{"compound": "In4Mg5Zn2", "space_group": "#55", "method": "r2SCAN", "interband ε2 (3 eV)": 7.3, "interband ε2 (5 eV)": 1.3}
{"compound": "Br3Fr2K", "space_group": "#164", "method": "r2SCAN+rVV10", "energy above hull [meV/atom]": 49, "density [g/cm³]": 4.52, "formation energy with spin-orbit coupling [eV/atom]": -1.939}
{"compound": "Al4RuSr", "space_group": "#51", "method": "r2SCAN", "colour CIELAB (L*)": 75, "colour CIELAB (a*)": -2, "colour CIELAB (b*)": -1, "colour CIELAB (C*)": 2}
{"compound": "C13H19NO3", "space_group": "P-1", "method": "r2SCAN+rVV10", "energy above hull [meV/atom]": 111, "cohesive energy [eV/atom]": 4.67, "density [g/cm³]": 1.40}
{"compound": "Ga2Ni3Zr", "space_group": "#194", "method": "r2SCAN", "mean Bader charge (Zr) [e]": 1.68, "mean Bader charge (Ni) [e]": -0.64, "mean Bader charge (Ga) [e]": 0.12}
{"compound": "LaTiSi3", "space_group": "P63/mmc", "method": "r2SCAN", "electrons per atom (filled shells, Si 3p)": 2.8, "band centre from the Fermi level (filled shells, Si 3p) [eV]": -3.09}
{"compound": "C12H6Cl2N4O5", "space_group": "#2", "method": "r2SCAN+rVV10", "distance to the next valence band [eV]": 0.02}
{"compound": "SrCoGa2", "space_group": "Cmcm", "method": "r2SCAN", "density [g/cm³]": 5.77}